Formula & Space group & Method & Result \\
\hline
VCoNiPt & Pmmm & r²SCAN & unscreened plasma energy of free electrons 4.19 eV; least unscreened plasma energy over polarisations 4.04 eV; lowest plasmon 22.60 eV; plasmonic quality −ε1/ε2 at 633 nm 0.07; sunlight absorbed by an opaque piece 34 %; daylight through a 10 nm film 8 % \\
BaIr2Al2 & P4/nmm & r²SCAN & unscreened plasma energy of free electrons 3.70 eV; least unscreened plasma energy over polarisations 2.74 eV; lowest plasmon 12.01 eV; sunlight absorbed by an opaque piece 44 %; daylight through a 10 nm film 22 %; width of hyperbolic range 0.00 eV \\
BaGa2Sn2 & I4/mmm & r²SCAN & unscreened plasma energy of free electrons 6.07 eV; least unscreened plasma energy over polarisations 2.18 eV; lowest plasmon 11.50 eV; sunlight absorbed by an opaque piece 37 %; daylight through a 10 nm film 16 %; width of hyperbolic range 0.61 eV \\
HfFe & Pm-3m & r²SCAN & unscreened plasma energy of free electrons 3.59 eV; lowest plasmon 18.93 eV; sunlight absorbed by an opaque piece 47 %; daylight through a 10 nm film 24 %; mean interband ε2 from 800 to 2500 nm 29 \\
ZrRuRhIn & F$\bar{4}$3m & r²SCAN & unscreened plasma energy of free electrons 1.89 eV; lowest plasmon 13.94 eV; sunlight absorbed by an opaque piece 47 %; daylight through a 10 nm film 27 %; mean interband ε2 from 800 to 2500 nm 33 \\
hexagonal Laves phase HoMg$_{2}$ & - & r²SCAN & unscreened plasma energy of free electrons 3.39 eV; least unscreened plasma energy over polarisations 3.22 eV; lowest plasmon 11.54 eV; plasmonic quality −ε1/ε2 at 633 nm 0.39; sunlight absorbed by an opaque piece 33 %; daylight through a 10 nm film 36 % \\
HfTa2Sb & Cmcm & r²SCAN & unscreened plasma energy of free electrons 3.25 eV; least unscreened plasma energy over polarisations 1.68 eV; lowest plasmon 19.72 eV; sunlight absorbed by an opaque piece 45 %; daylight through a 10 nm film 26 %; width of hyperbolic range 0.00 eV \\
BaCuGe$_{2}$ & R$\bar{3}$m & r²SCAN & unscreened plasma energy of free electrons 4.14 eV; least unscreened plasma energy over polarisations 3.41 eV; lowest plasmon 12.09 eV; sunlight absorbed by an opaque piece 48 %; daylight through a 10 nm film 27 %; width of hyperbolic range 0.00 eV \\